First-principles data

| formula | symmetry | system | functional | remark | result |
|---|---|---|---|---|---|
| Y4C2Te | P21/m | neutral C vacancy, 28-atom cell, from the pure elements | LDA | doubtful: it includes the strain energy of another functional's geometry | formation enthalpy 0.73 eV |
| Mn2FeAl3 | P4/mmm | - | SevenNet-0 (machine-learned potential) | without LO-TO splitting | highest optical phonon frequency at Γ 297 cm⁻¹ |
| Cs2RbTcO4 | I-42m | - | vdW-DF2 | - | calculated bandgap energy 0.81 eV |
| BaCuGe$_3$ | I4mm | (100) surface, 4.5 Å film | PBEsol | - | work function Φ 3.68 eV |
| potassium tribromide (KBr$_3$) | P-1 | - | PBEsol | - | lattice parameter a 6.489 Å; b 6.686 Å; lattice parameter c 8.109 Å; ρ 3.116 g/cm³; mean distance to the closest neighbouring atom 2.736 Å; shortest interatomic distance 2.558 Å |
| Mg$_4$Sc$_5$Al | P4/mmm | - | MACE-MPA-0 (machine-learned potential) | - | K$_0$ 55 GPa |
| V6RhCu | Pm-3 | neutral Cu vacancy, 32-atom cell, from the pure elements | HSE06 | doubtful: it includes the strain energy of another functional's geometry | formation enthalpy 3.05 eV |
| LaFI2 | P63/mmc | sheet, 2 layers | HSE06+D3 | - | cleavage energy 0.15 J/m2 |